Relaxed structures from a DFT study of these cases:
- the reaction C8H17S* → C8H17* + S* at a full inhibitor layer of 1-octanethiol (bound by OctSH → C8H17S* + ½ H2; 5.9 per nm²) on bare Mo(110)
- the reaction C8H17S* → C8H16 + SH* at a full inhibitor layer of 1-octanethiol (bound by OctSH → C8H17S* + ½ H2; 5.9 per nm²) on bare Mo(110)

They can include metastable forms and reference structures, such as a clean host or a free molecule. Learned potentials proposed many of the starting structures, and made any amorphous part.

A slab (C72H153Mo88S9), relaxed in r2SCAN+rVV10 with the first 44 atoms held:
322
Lattice="12.9631 0 0 -6.1003 11.8623 0 0 0 35" pbc="T T F"
Mo 6.482 0 6
Mo 9.15 0.539 6
Mo 11.819 1.078 6
Mo 1.525 1.618 6
Mo 4.194 2.157 6
Mo 6.863 2.696 6
Mo 9.532 3.235 6
Mo -0.762 3.774 6
Mo 1.906 4.314 6
Mo 4.575 4.853 6
Mo 7.244 5.392 6
Mo -3.05 5.931 6
Mo -0.381 6.47 6
Mo 2.288 7.01 6
Mo 4.957 7.549 6
Mo 7.625 8.088 6
Mo -2.669 8.627 6
Mo 0 9.166 6
Mo 2.669 9.706 6
Mo 5.338 10.245 6
Mo -4.957 10.784 6
Mo -2.288 11.323 6
Mo 0 0 8.223
Mo 2.669 0.539 8.223
Mo 5.338 1.078 8.223
Mo 8.007 1.618 8.223
Mo 10.676 2.157 8.223
Mo 0.381 2.696 8.223
Mo 3.05 3.235 8.223
Mo 5.719 3.774 8.223
Mo 8.388 4.314 8.223
Mo -1.906 4.853 8.223
Mo 0.763 5.392 8.223
Mo 3.431 5.931 8.223
Mo 6.1 6.47 8.223
Mo 8.769 7.01 8.223
Mo -1.525 7.549 8.223
Mo 1.144 8.088 8.223
Mo 3.813 8.627 8.223
Mo 6.482 9.166 8.223
Mo -3.813 9.706 8.223
Mo -1.144 10.245 8.223
Mo 1.525 10.784 8.223
Mo 4.194 11.323 8.223
Mo 11.804 1.092 10.423
Mo 1.538 1.597 10.435
Mo 6.839 2.715 10.421
Mo 9.548 3.221 10.44
Mo 1.882 4.338 10.436
Mo 9.89 5.961 10.441
Mo 4.946 7.572 10.436
Mo 2.655 9.714 10.445
Mo -2.302 11.329 10.429
Mo 0.392 11.843 10.443
Mo 9.16 0.54 10.453
Mo 4.194 2.156 10.451
Mo -0.772 3.776 10.46
Mo 4.584 4.854 10.473
Mo 7.232 5.393 10.466
Mo -0.393 6.469 10.453
Mo 2.282 7.002 10.464
Mo 7.606 8.092 10.458
Mo -2.669 8.616 10.46
Mo 0.013 9.159 10.469
Mo 5.347 10.237 10.452
Mo -4.944 10.781 10.463
Mo 3.025 3.211 12.549
Mo 5.361 1.035 12.562
Mo 8.006 1.61 12.551
Mo 0.383 2.658 12.572
Mo 8.389 4.281 12.571
Mo -1.886 4.822 12.589
Mo 3.424 5.952 12.645
Mo 6.127 6.434 12.619
Mo 1.146 8.086 12.599
Mo 3.853 8.593 12.614
Mo -3.795 9.695 12.591
Mo -1.122 10.218 12.584
Mo 4.227 11.306 12.563
Mo -6.076 11.852 12.571
Mo 2.688 0.545 12.741
Mo 0.798 5.383 12.694
Mo 8.828 6.995 12.671
Mo -1.529 7.533 12.683
Mo 6.49 9.146 12.699
Mo 1.553 10.791 12.721
Mo 10.651 2.12 12.768
Mo 5.671 3.712 12.76
S 9.241 0.738 14.403
S 4.229 2.238 14.376
S -0.958 3.541 14.391
S 6.99 5.035 14.394
S -4.757 11.153 14.448
S 0.23 9.649 14.489
S 5.173 8.304 14.633
S 2.195 5.436 14.715
S -2.776 6.881 14.706
H 2.43 7.727 15.541
H -2.558 9.144 15.598
H 5.38 10.521 15.617
H 0.27 11.696 15.725
H 1.298 1.226 15.822
H 9.111 2.552 15.911
H 4.059 3.9 16.028
H -0.883 5.24 16.001
C 2.121 6.78 15.991
C -2.848 8.182 16.028
C 5.112 9.542 16.025
C 1.214 0.169 16.089
C 9.077 1.476 16.108
C 4.078 2.813 16.133
C -1.011 4.164 16.138
H 7.049 6.679 16.058
C 0.131 10.663 16.057
C 6.924 5.6 16.155
H 1.074 6.867 16.301
H -3.894 8.246 16.344
H 4.066 9.573 16.344
H 8.067 1.22 16.436
H -0.903 10.548 16.394
H -5.909 11.845 16.427
H 3.083 2.497 16.455
H -2.035 3.993 16.48
H 5.902 5.409 16.491
H 6.142 2.533 16.648
H 1.011 3.665 16.642
H 8.948 5.085 16.636
H 11.121 1.187 16.684
H 2.135 10.357 16.746
H -2.859 11.749 16.73
H 4.054 6.34 16.774
H -0.907 7.739 16.809
H 7.063 9.099 16.788
C 10.121 1.044 17.112
C 5.154 2.358 17.091
C 0.018 3.616 17.103
C 7.958 5.026 17.101
C 3.021 6.365 17.142
C 6.025 9.087 17.147
C 1.113 10.249 17.129
C -3.872 11.607 17.127
C -1.945 7.74 17.166
H 5.075 1.281 17.275
H -0.183 2.566 17.337
H 7.755 3.97 17.309
H -3.979 10.537 17.333
H 3.919 11.837 17.32
H 2.772 5.337 17.437
H -2.178 6.698 17.42
H 5.797 8.042 17.39
H 0.979 9.187 17.359
H 0.249 5.495 18.122
H 3.234 8.282 18.114
H 7.231 0.27 18.185
H 2.212 1.605 18.218
H 10.167 2.904 18.199
H 5.188 4.197 18.208
H 8.193 6.877 18.164
H -1.804 9.627 18.206
H 6.149 10.965 18.207
C 2.053 0.539 18.42
C 9.982 1.843 18.407
C 5.017 3.131 18.403
C -0.013 4.46 18.378
C 7.933 5.837 18.397
C 2.944 7.257 18.373
C -2.057 8.584 18.427
C 5.91 9.917 18.418
C 0.943 11.074 18.404
H 3.977 3.06 18.75
H 1.903 7.313 18.718
H -0.103 11.019 18.73
H 1.011 0.454 18.754
H 8.941 1.786 18.751
H -1.044 4.501 18.753
H 6.903 5.868 18.777
H -3.102 8.594 18.765
H 4.867 9.911 18.758
H 9.883 5.309 19.149
H 4.014 0.137 19.214
H 11.937 1.39 19.193
H 6.978 2.696 19.184
H 1.933 3.947 19.152
H 4.865 6.709 19.172
H -0.127 8.06 19.216
H 7.847 9.409 19.203
H 2.889 10.647 19.216
C 10.894 1.383 19.536
C 5.935 2.673 19.526
C 0.892 3.977 19.502
C 8.845 5.33 19.505
C 3.821 6.747 19.511
C 6.803 9.407 19.542
C 1.842 10.626 19.547
C 2.969 0.095 19.552
C -1.171 8.071 19.555
H 3.544 5.71 19.744
H 10.667 0.341 19.788
H 5.721 1.627 19.775
H 0.632 2.946 19.77
H 8.588 4.293 19.753
H -1.426 7.025 19.77
H 6.559 8.358 19.752
H 1.626 9.58 19.792
H -3.329 10.906 19.79
H 11.018 3.286 20.531
H 6.029 4.578 20.521
H 1.067 5.894 20.465
H 9.014 7.229 20.502
H 4.005 8.626 20.541
H 8.037 0.662 20.559
H 3.038 1.987 20.574
H -1.025 9.939 20.61
H 6.934 11.271 20.606
C 0.794 4.866 20.735
C 2.81 0.94 20.808
C 10.765 2.248 20.782
C 5.789 3.537 20.772
C 8.749 6.194 20.756
C 3.729 7.591 20.773
C -1.281 8.895 20.829
C 6.685 10.224 20.819
C 1.694 11.481 20.798
H 1.757 0.928 21.119
H 9.714 2.266 21.098
H 4.736 3.542 21.082
H -0.255 4.913 21.056
H 7.7 6.229 21.082
H 2.683 7.628 21.104
H 5.637 10.229 21.147
H 0.642 11.484 21.111
H -2.328 8.909 21.159
H -0.283 1.768 21.637
H 7.705 3.081 21.638
H 2.704 4.381 21.599
H -2.297 5.706 21.602
H 5.645 7.065 21.597
H 0.643 8.386 21.641
H -4.353 9.722 21.635
H 3.612 11.009 21.65
H 4.731 0.486 21.663
C 11.628 1.788 21.948
C 6.65 3.089 21.944
C 1.65 4.407 21.907
C 9.613 5.721 21.915
C 4.595 7.083 21.918
C 3.678 0.483 21.973
C -0.405 8.39 21.966
C 7.561 9.722 21.958
C 2.559 11.018 21.962
H 4.334 6.041 22.143
H 11.374 0.753 22.207
H 6.407 2.052 22.206
H 1.389 3.375 22.171
H 9.361 4.683 22.163
H -0.654 7.344 22.185
H 7.316 8.675 22.177
H 2.313 9.979 22.213
H -2.659 11.303 22.22
H 8.742 1.066 22.939
H -1.246 3.707 22.905
H 6.71 5.014 22.893
H 1.741 6.332 22.852
H -3.272 7.632 22.889
H 4.694 8.97 22.935
H 3.735 2.392 22.951
H -0.317 10.271 22.996
H -5.32 11.604 22.986
C 1.506 5.299 23.132
C 8.514 0.027 23.203
C 3.518 1.351 23.213
C 11.485 2.672 23.18
C 6.491 3.977 23.171
C 9.469 6.593 23.155
C 4.468 7.926 23.18
C -0.535 9.224 23.234
C 7.426 10.557 23.225
H 0.455 5.306 23.445
H 7.466 0.022 23.523
H 2.467 1.334 23.528
H 10.436 2.674 23.498
H 5.44 3.967 23.484
H 8.42 6.584 23.475
H 3.423 7.916 23.511
H -1.579 9.203 23.569
H 6.381 10.536 23.556
H 0.458 2.243 24.049
H 3.436 4.868 24.014
H -1.554 6.168 24.018
H 6.416 7.473 24.011
H 5.457 0.938 24.084
H 8.429 3.574 24.051
H 1.42 8.779 24.054
H -3.585 10.115 24.052
H 4.354 11.457 24.062
C -0.595 2.241 24.342
C 7.374 3.562 24.339
C 2.382 4.874 24.301
C -2.606 6.159 24.312
C 5.367 7.462 24.317
C 4.403 0.919 24.373
C 0.372 8.756 24.363
C -4.634 10.091 24.357
C 3.302 11.449 24.358
H 2.129 3.867 24.64
H 10.116 5.145 24.638
H 5.125 6.44 24.621
H 12.122 1.229 24.673
H 7.138 2.549 24.674
H 0.139 7.731 24.659
H 8.097 9.065 24.653
H 3.06 10.433 24.678
H -1.931 11.763 24.692
H 9.295 0.246 25.222
H 4.285 1.578 25.236
H -0.702 2.91 25.198
H 7.256 4.234 25.191
H 2.274 5.552 25.152
H -2.715 6.824 25.172
H 5.27 8.105 25.194
H 0.273 9.391 25.247
H -4.736 10.726 25.24

A slab (C64H137Mo88S9), relaxed in r2SCAN+rVV10 with the first 44 atoms held:
298
Lattice="12.9631 0 0 -6.1003 11.8623 0 0 0 35" pbc="T T F"
Mo 6.482 0 6
Mo 9.15 0.539 6
Mo 11.819 1.078 6
Mo 1.525 1.618 6
Mo 4.194 2.157 6
Mo 6.863 2.696 6
Mo 9.532 3.235 6
Mo -0.762 3.774 6
Mo 1.906 4.314 6
Mo 4.575 4.853 6
Mo 7.244 5.392 6
Mo -3.05 5.931 6
Mo -0.381 6.47 6
Mo 2.288 7.01 6
Mo 4.957 7.549 6
Mo 7.625 8.088 6
Mo -2.669 8.627 6
Mo 0 9.166 6
Mo 2.669 9.706 6
Mo 5.338 10.245 6
Mo -4.957 10.784 6
Mo -2.288 11.323 6
Mo 0 0 8.223
Mo 2.669 0.539 8.223
Mo 5.338 1.078 8.223
Mo 8.007 1.618 8.223
Mo 10.676 2.157 8.223
Mo 0.381 2.696 8.223
Mo 3.05 3.235 8.223
Mo 5.719 3.774 8.223
Mo 8.388 4.314 8.223
Mo -1.906 4.853 8.223
Mo 0.763 5.392 8.223
Mo 3.431 5.931 8.223
Mo 6.1 6.47 8.223
Mo 8.769 7.01 8.223
Mo -1.525 7.549 8.223
Mo 1.144 8.088 8.223
Mo 3.813 8.627 8.223
Mo 6.482 9.166 8.223
Mo -3.813 9.706 8.223
Mo -1.144 10.245 8.223
Mo 1.525 10.784 8.223
Mo 4.194 11.323 8.223
Mo 9.16 0.542 10.449
Mo 11.803 1.093 10.423
Mo 1.542 1.596 10.436
Mo 6.84 2.717 10.419
Mo 9.549 3.224 10.442
Mo 1.882 4.338 10.435
Mo 9.89 5.96 10.439
Mo -0.388 6.469 10.446
Mo 2.289 6.996 10.446
Mo 4.947 7.571 10.436
Mo 5.349 10.235 10.447
Mo -2.288 11.322 10.448
Mo 0.396 11.846 10.443
Mo 4.192 2.157 10.451
Mo -0.772 3.776 10.462
Mo 4.586 4.852 10.473
Mo 7.231 5.396 10.466
Mo 7.607 8.093 10.46
Mo -2.668 8.618 10.46
Mo 0.012 9.161 10.473
Mo 2.648 9.71 10.451
Mo -4.94 10.782 10.465
Mo 8.001 1.619 12.547
Mo 3.017 3.218 12.55
Mo 5.363 1.046 12.559
Mo 0.379 2.663 12.575
Mo 8.389 4.288 12.571
Mo -1.883 4.821 12.59
Mo 3.424 5.954 12.643
Mo 6.127 6.435 12.62
Mo 1.137 8.095 12.614
Mo 3.851 8.588 12.61
Mo -3.797 9.7 12.594
Mo -1.126 10.231 12.6
Mo 4.232 11.306 12.557
Mo -6.08 11.854 12.571
Mo 2.689 0.552 12.749
Mo 0.798 5.401 12.687
Mo 8.827 6.997 12.673
Mo -1.536 7.532 12.662
Mo 6.489 9.15 12.699
Mo 1.563 10.808 12.718
Mo 10.641 2.117 12.78
Mo 5.672 3.716 12.759
S 9.203 0.678 14.384
S 4.22 2.224 14.364
S -0.99 3.521 14.393
S 6.978 5.032 14.395
S -4.76 11.151 14.445
S 0.343 9.526 14.478
S 5.169 8.308 14.627
S 2.199 5.42 14.711
S -2.757 6.909 14.699
H 2.435 7.71 15.523
H -2.543 9.186 15.558
H 5.357 10.521 15.618
H 0.858 10.003 15.679
H 1.276 1.203 15.84
H 8.764 2.314 16.021
C 2.13 6.767 15.985
C -2.809 8.225 16.004
C 5.085 9.543 16.021
C 1.208 0.142 16.096
C 8.926 1.238 16.141
C 4.084 2.718 16.144
H 3.962 3.802 16.084
H -1.071 5.156 16.067
H 6.795 6.594 16.13
C -1.1 4.068 16.161
C 6.856 5.505 16.179
H 1.085 6.851 16.3
H 4.034 9.574 16.328
H -3.845 8.273 16.355
H -5.911 11.802 16.438
H 7.984 0.776 16.45
H 3.14 2.297 16.494
H 10.863 3.787 16.5
H 5.894 5.128 16.531
H 6.186 2.648 16.577
H 0.964 3.673 16.599
H 8.956 5.269 16.558
H 11.012 1.218 16.65
H -0.836 7.804 16.712
H -2.856 11.742 16.727
H 4.071 6.356 16.771
H 7.03 9.09 16.788
C 5.243 2.328 17.036
C 10.054 0.938 17.106
H 5.298 1.238 17.141
C -0.011 3.573 17.091
C 8.005 5.069 17.065
C 3.036 6.368 17.135
C -1.857 7.816 17.114
C 5.992 9.084 17.148
C -3.867 11.582 17.124
H -0.152 2.512 17.322
H 7.958 3.992 17.255
H -3.956 10.508 17.316
H 3.998 11.725 17.295
H 2.8 5.339 17.434
H -2.08 6.785 17.413
H 5.758 8.041 17.39
H 0.182 5.449 18.12
H 3.184 8.297 18.103
H -1.677 9.741 18.069
H 2.127 1.568 18.231
H 9.926 2.769 18.234
H 8.056 6.911 18.168
H 6.105 10.962 18.206
H 5.031 4.081 18.262
C -1.914 8.707 18.345
C 2.044 0.493 18.428
C 9.862 1.69 18.423
C 5.057 2.992 18.4
C -0.04 4.404 18.373
C 7.936 5.841 18.382
C 2.935 7.261 18.365
C 5.882 9.912 18.421
H 1.896 7.275 18.716
H -2.942 8.721 18.732
H 1.02 0.338 18.789
H 8.846 1.51 18.797
H 4.069 2.723 18.794
H -1.063 4.406 18.774
H 6.929 5.734 18.809
H 4.844 9.892 18.776
H 9.97 5.533 19.027
H 11.879 1.379 19.126
H 7.105 2.905 19.06
H 1.938 3.924 19.09
H 4.882 6.783 19.149
H 0.062 8.3 19.082
H 4.05 0.237 19.171
H 7.843 9.458 19.178
C 6.11 2.659 19.447
C 8.956 5.427 19.433
C -0.971 8.24 19.446
C 3.02 0.102 19.529
C 10.855 1.308 19.515
C 0.907 3.939 19.47
C 3.839 6.778 19.493
C 6.803 9.415 19.529
H 6.114 1.578 19.643
H 0.669 2.905 19.747
H 8.831 4.364 19.67
H 3.602 5.728 19.715
H -1.157 7.179 19.657
H 6.597 8.356 19.727
H -3.186 10.896 19.745
H 10.706 0.258 19.787
H 1.092 5.856 20.43
H 10.95 3.219 20.499
H 5.877 4.497 20.531
H 8.952 7.315 20.463
H -0.935 10.104 20.517
H 2.922 1.97 20.595
H 3.938 8.649 20.555
H 6.858 11.271 20.612
C 5.867 3.421 20.745
C 0.828 4.827 20.705
C 8.825 6.252 20.707
C -1.101 9.042 20.732
C 2.819 0.9 20.81
C 10.728 2.176 20.76
C 3.721 7.595 20.771
C 6.673 10.211 20.82
H -0.215 4.868 21.044
H 9.685 2.166 21.1
H 4.854 3.199 21.106
H 7.799 6.154 21.089
H 2.682 7.566 21.119
H -2.134 8.967 21.098
H 1.788 0.764 21.16
H 5.636 10.155 21.176
H -2.133 6.003 21.448
H 7.88 3.356 21.499
H 2.756 4.348 21.536
H 0.887 8.737 21.488
H 4.813 0.641 21.579
H -0.294 1.711 21.569
H 5.68 7.16 21.551
H -4.315 9.825 21.576
C 9.802 5.869 21.809
C -0.146 8.599 21.832
C 3.779 0.515 21.928
C 11.626 1.742 21.91
C 6.868 3.126 21.852
C 1.707 4.371 21.861
C 4.635 7.108 21.887
C 7.61 9.747 21.926
H 9.699 4.801 22.036
H -0.265 7.523 22.011
H 6.863 2.051 22.08
H 1.452 3.338 22.128
H 4.435 6.046 22.082
H 7.441 8.683 22.129
H 11.374 0.715 22.203
H -2.433 11.311 22.153
H -1.17 3.676 22.826
H 1.804 6.294 22.808
H -3.276 7.748 22.839
H 6.598 4.991 22.873
H -0.267 10.433 22.94
H 3.663 2.393 22.961
H 4.622 8.963 22.97
H -5.376 11.61 22.991
C 11.523 2.656 23.123
C 6.59 3.923 23.12
C 1.579 5.26 23.091
C -3.357 6.683 23.081
C -0.345 9.359 23.137
C 3.577 1.327 23.2
C 4.481 7.896 23.182
C 7.455 10.546 23.215
H 10.476 2.703 23.446
H 0.534 5.259 23.424
H 8.581 6.534 23.444
H 5.575 3.701 23.47
H 3.451 7.792 23.541
H -1.368 9.19 23.496
H 2.551 1.182 23.559
H 6.426 10.443 23.58
H -1.341 6.501 23.85
H 8.602 3.906 23.919
H 3.529 4.834 23.936
H 6.483 7.554 23.94
H 1.672 9.196 23.908
H 5.59 1.098 23.97
H 0.484 2.167 23.992
H -3.499 10.234 23.963
C 7.588 3.654 24.237
C 2.48 4.838 24.243
C -2.368 6.335 24.184
C 0.649 8.97 24.222
C 4.558 0.971 24.307
C -0.567 2.215 24.289
C 5.447 7.458 24.274
C -4.532 10.129 24.306
H 0.6 7.9 24.44
H 7.584 2.599 24.525
H -2.453 5.285 24.476
H 5.285 6.413 24.546
H 12.11 1.222 24.643
H 2.234 3.831 24.589
H 8.284 9.085 24.592
H -1.659 11.793 24.619
H -0.641 2.906 25.132
H 7.365 4.245 25.128
H 2.387 5.517 25.094
H -2.528 6.945 25.076
H 4.417 1.602 25.187
H 5.333 8.06 25.178
H 0.46 9.509 25.152
H -4.647 10.742 25.203

A molecule (C8H16), relaxed in r2SCAN+rVV10:
24
C8H16
C 0.675 1.073 3.644
C 0.194 1.179 2.204
C 0.24 -0.152 1.465
C -0.247 -0.059 0.025
C -0.195 -1.39 -0.713
C -0.713 -1.306 -2.153
C 0.137 -0.446 -3.029
C -0.276 0.634 -3.681
H 0.636 2.036 4.155
H 1.707 0.715 3.686
H 0.061 0.37 4.211
H -0.832 1.564 2.185
H 0.802 1.911 1.663
H -0.363 -0.889 2.009
H 1.268 -0.536 1.476
H 0.349 0.683 -0.516
H -1.278 0.318 0.014
H -0.784 -2.133 -0.165
H 0.837 -1.762 -0.721
H -0.745 -2.319 -2.571
H -1.741 -0.93 -2.155
H 1.18 -0.749 -3.116
H 0.394 1.216 -4.302
H -1.305 0.971 -3.615
